DFT (r2SCAN) run on LaPtB (No. 198) finished: magnetization M = 0.00 μB per atom
hybrid DFT (HSE06) run on BaPb3Ti4O12 (I4mm) finished: magnetization M = 0.00 μB per atom